Calculated properties

Task: estimate the HSE06 on r2SCAN+rVV10 geometries result for Bi-doped polar orthorhombic ZrO2 (Pca2₁) with Bi on 6.25% of cation sites and charge-compensating vacancies on 1.56% of O sites (cell and ions relaxed to zero stress, single Zr30Bi2O63 SQS cell) (remark: not checked against measurements).
Answer: calculated band gap (counting any defect levels) 3.63 eV

Q: What does LDA give for antipolar orthorhombic (Pbca) ZrO2 with Ge on 6.25% of the cation sites (clamped to the polar phase's (111) plane at +2% biaxial strain, in its own lowest orientation, one quasi-random Zr30Ge2O64 cell) (remark: not checked against measurements)?
A: The calculated band gap (counting any defect levels) is 3.16 eV.

Q: What does r2SCAN+rVV10 give for WS2 (4 layers, AbA BcB CaC BcB from bottom to top) (sites labeled bottom to top, uppercase for anions and lowercase for cations) (remark: not checked against measurements)?
A: The calculated band gap is 1.28 eV.

Q: What does r2SCAN give for wurtzite AlN with La on 16.7% of the cation sites, with the dopants filling whole columns along c (stress-free, Al40La8N48 cell) (remark: the same calculation in HSE06 missed its lab check)?
A: The calculated band gap (counting any defect levels) is 2.97 eV.

Task: estimate the LDA result for polar o-HfO2 with 9.38% of the cations replaced by Si (cell and ions relaxed to zero stress, single Hf29Si3O64 SQS cell) (remark: not checked against measurements; the polar phase is strongly distorted).
Answer: calculated band gap (counting any defect levels) 4.33 eV

Q: What does r2SCAN give for Ni-doped m-HfO2 (P21/c), 3.12 cat% Ni, with 1.56% compensating O vacancies (cell and ions relaxed to zero stress, single Hf31NiO63 SQS cell) (remark: not checked against measurements)?
A: The calculated band gap (counting any defect levels) is 2.41 eV.

Q: What does PBEsol give for P42/nmc-phase HfO2 whose cation sites are 6.25% Er and whose O sites are 1.56% vacant, the vacancies compensating the dopant (cell and ions relaxed to zero stress, single Hf30Er2O63 SQS cell) (remark: not checked against measurements; 4f levels left out)?
A: The calculated band gap (counting any defect levels) is 4.37 eV.

Task: estimate the HSE06 on r2SCAN+rVV10 geometries result for Ca-doped polar orthorhombic HfO2 (Pca2₁) with Ca on 3.12% of cation sites and charge-compensating vacancies on 1.56% of O sites (uniform switching through the tetragonal structure, (001) film, ε_biax = -3%, one quasirandom Hf31CaO63 cell).
Answer: calculated band gap (at the transition state) 5.56 eV

Q: What does r2SCAN give for Zn/Ti co-doped zinc-blende AlN (4.17% Zn and 4.17% Ti, as fractions of cation sites) (cell and ions relaxed to zero stress, single Al44Zn2Ti2N48 SQS cell) (remark: the same calculation in HSE06 missed its lab check)?
A: The calculated band gap (counting any defect levels) is 2.33 eV.

Q: What does HSE06 on r2SCAN+rVV10 geometries give for Ga-doped wurtzite AlN with Ga on 33.3% of cation sites (0 GPa, one Al32Ga16N48 quasirandom supercell, spatially uniform +P to −P switching through P6_3/mmc)?
A: The calculated band gap (at the transition state) is 3.94 eV.

Task: estimate the DD-PBE0 on r2SCAN+rVV10 geometries result for oxygen-deficient Ga-doped rutile TiO2 (2 Ti-site Ga and 1 O vacancy in 8 f.u.) (most stable candidate in the search, +2% biaxially strained (001) layer with P1 symmetry) (remark: not checked against measurements).
Answer: calculated band gap 3.63 eV

Q: What does HSE06 on r2SCAN+rVV10 geometries give for a 4-layer stack of H-MoTe2 in AbA BaB AcA CaC stacking (sites labeled bottom to top, uppercase for anions and lowercase for cations) (remark: not checked against measurements)?
A: The calculated band gap is 1.33 eV.

Q: What does PBEsol give for zinc blende Al0.75Sc0.25N doped with Ti on 12.5% of cation sites, charge-compensated by cation vacancies on 4.17% of cation sites (cell and ions relaxed to zero stress, single Al28Sc12Ti6N48 SQS cell) (remark: the same calculation in HSE06 missed its lab check)?
A: The calculated band gap (counting any defect levels) is 1.74 eV.

Q: What does PBEsol give for La-doped anatase TiO2 with 2 La substituting for Ti and 1 oxygen vacancy per 8 formula units (lowest in energy of the arrangements tried, cell shape and volume relaxed, space group P1) (remark: not checked against measurements; the anatase cell is probably only metastable; the anatase cell is partly reconstructed)?
A: The calculated band gap is 2.57 eV.

Task: estimate the HSE06 on r2SCAN+rVV10 geometries result for brookite TiO2 with 4 Al for Ti and 4 Sb for Ti in 8 formula units (lowest arrangement found, stress-free, space group Pca21) (remark: not checked against measurements; the brookite cell's phonons weren't tested).
Answer: calculated band gap 4.28 eV

Q: What does HSE06 give for tetragonal Hf0.5Zr0.5O2 (P42/nmc) whose cation sites are 3.12% La and 3.12% Ga and whose O sites are 1.56% vacant for charge compensation (cell and ions relaxed to zero stress, single Hf15Zr15LaGaO63 SQS cell) (remark: not checked against measurements; the tetragonal cell is distorted, and is tetragonal only on average)?
A: The calculated band gap (counting any defect levels) is 5.78 eV.

Q: What does HSE06 on r2SCAN+rVV10 geometries give for Ge-doped m-Hf0.5Zr0.5O2 (space group P21/c), 3.12 cat.% Ge, with uncompensated O vacancies at 1.56% of O sites (cell and ions relaxed to zero stress, single Zr16Hf15GeO63 SQS cell) (remark: not checked against measurements)?
A: The calculated band gap (counting any defect levels) is 3.63 eV.

Q: What does HSE06 give for HfO2:(La,Mo) in the polar Pca2₁ phase, on 6.25% and 3.12% of cation sites respectively (cell and ions relaxed to zero stress, single Hf29La2MoO64 SQS cell) (remark: not checked against measurements)?
A: The calculated band gap (counting any defect levels) is 3.45 eV.

Q: What does PBEsol give for Ti-doped antipolar orthorhombic Pbca Hf0.5Zr0.5O2 with 6.25% of the cation sites occupied by Ti (in-plane cell vectors of the polar phase's (001) plane scaled by +2% biaxial strain, own orientation of lowest energy, one special quasi-random Hf15Zr15Ti2O64 cell) (remark: not checked against measurements)?
A: The calculated band gap (counting any defect levels) is 2.98 eV.

Task: estimate the HSE06 result for Yb-doped polar orthorhombic ZrO2 (Pca2₁) with Yb on 12.5% of cation sites and charge-compensating vacancies on 3.12% of O sites (cell and ions relaxed to zero stress, single Zr28Yb4O62 SQS cell) (remark: not checked against measurements; the polar phase is strongly distorted; 4f levels left out).
Answer: calculated band gap (counting any defect levels) 5.25 eV

Q: What does HSE06 on r2SCAN+rVV10 geometries give for tetragonal (P42/nmc) ZrO2 with N on 3.12% of the anion sites and compensating vacancies on 1.56% of the O sites (clamped to the polar phase's (111) plane at 0% biaxial strain, in its own lowest orientation, Zr32O61N2 cell) (remark: not checked against measurements)?
A: The calculated band gap (counting any defect levels) is 4.98 eV.

Task: estimate the HSE06 on r2SCAN+rVV10 geometries result for a stack of α-In2Se3-type In2S3 (fourfold side up), α-In2Se3-type In2S3 (fourfold side down) and α-In2Se3-type In2S3 (fourfold side up) (bottom to top) in AcBbA BcCaB CbAaC stacking (sites lettered from the bottom, anions in capitals) (remark: not checked against measurements).
Answer: calculated band gap 1.78 eV

Task: estimate the DD-PBE0 on r2SCAN+rVV10 geometries result for NaCl-type MgO with 1 Be substituted for Mg per 16 formula units ((001) thin film, -2% in-plane biaxial strain, Cm symmetry) (remark: not checked against measurements).
Answer: calculated band gap 8.23 eV

Task: estimate the LDA result for Ba-doped polar orthorhombic HfO2 (Pca2₁) with Ba on 3.12% of cation sites and charge-compensating vacancies on 1.56% of O sites (in-plane cell vectors of the polar phase's (001) plane scaled by +2% biaxial strain, own orientation of lowest energy, one special quasi-random Hf31BaO63 cell) (remark: not checked against measurements).
Answer: calculated band gap (counting any defect levels) 3.92 eV